Cl6 Fr2 Na1 Yb1 (space group Fm$\bar{3}$m) by r²SCAN+rVV10 -> EFG V$_{zz}$ (Cl) 4.43 ×10²¹ V/m², electric field gradient asymmetry η at the chlorine nucleus 0.15, Cl NQCC (absolute value) 8.75 MHz, highest pure quadrupole resonance frequency of chlorine 4.39 MHz
Zn3MnSe4 (space group P-43m) by r2SCAN meta-GGA -> Mn NQCC (absolute value) 0.132 MHz, highest pure quadrupole resonance frequency of manganese 0.040 MHz, EFG V$_{zz}$ (Se) -6.45 ×10²¹ V/m², electric field gradient asymmetry η at the selenium nucleus 0.01
K$_{2}$MnF$_{5}$·H$_{2}$O (space group P2$_{1}$/m) by HSE06 hybrid DFT -> calculated VBM–CBM gap 4.01 eV
Ba2 F2 Hg1 Te2 (space group P$\bar{4}$m2) by r²SCAN+rVV10 -> electron effective mass in the ab plane 0.25 m₀, c-axis electron effective mass 0.62 m₀
BiMoO4 (space group Pnc2) by r²SCAN+U shifted to the HSE06 gap -> long-wavelength refractive index 2.63, electronic part of the relative permittivity (ε$_{el}$) 6.94, index of refraction at 589 nm 2.73, birefringence Δn at long wavelengths 0.242, Δn(589 nm) 0.460, photon energy hν at the 1 per micron onset of direct absorption 1.49 eV
Cs2AgFe3F12 (space group P-1) by r²SCAN+U -> total magnetic moment per atom 0.28 μB/atom
Ag1 Cl5 K2 Sr1 (space group Cmc2$_{1}$) by r²SCAN+rVV10 -> average electron effective mass 0.47 m₀
ordered Hf$_{1.5}$Zr$_{1.5}$Al (space group R32) by r2SCAN meta-GGA -> ⟨q$_{Bader}$⟩(Hf) 0.31 e, ⟨q$_{Bader}$⟩(Zr) 0.57 e, ⟨q$_{Bader}$⟩(Al) -1.32 e
S4 V5 (space group I4/m) by r2SCAN meta-GGA -> ħω_p (intraband, unscreened) 1.78 eV, minimum Drude plasma frequency over polarization directions 1.10 eV, position of the lowest plasmon resonance 22.32 eV, solar-weighted absorptance of an optically thick sample 49 %, daylight transmittance of a 10 nm film 26 %, width of the hyperbolic frequency range 0.00 eV
Mg6Rh2Ir (space group P-3m1) by r2SCAN meta-GGA -> N_4d(E$_{F}$) of Rh in states/(eV·Rh atom) 0.37, N_5d(E$_{F}$) of Ir in states/(eV·Ir atom) 0.29
Ti3W(PO4)6 (space group R3) by HSE06 hybrid DFT -> calculated E$_{g}$^dir 3.99 eV, calculated E$_{gap}$ with SO coupling 3.86 eV, calculated direct band gap with SOC 3.86 eV
Mg3 Pt2 Rh1 (space group P$\bar{3}$m1) by r2SCAN meta-GGA -> V/N 15.1 Å³ per atom
Ba4 Bi1 O1 Te1 (space group Cmcm) by r²SCAN+rVV10 -> mean Bader atomic volume of barium 30.5 Å^3, mean Bader atomic volume of bismuth 59.4 Å^3, mean Bader atomic volume of oxygen 17.0 Å^3, mean Bader atomic volume of tellurium 55.4 Å^3
ordered MgSn$_{0.5}$Si$_{0.5}$N$_{2}$ (space group I$\bar{4}$2m) by r2SCAN meta-GGA -> non-SOC r2SCAN band gap 1.82 eV
Mo1 Si1 V1 (space group P$\bar{6}$2m) by r2SCAN meta-GGA -> width of the hyperbolic frequency range 0.00 eV, average interband contribution to Im(ε) in the 800–2500 nm range 55
Cl6 In5 Li1 (space group C2/m) by HSE06 hybrid DFT -> calculated VBM–CBM gap 1.08 eV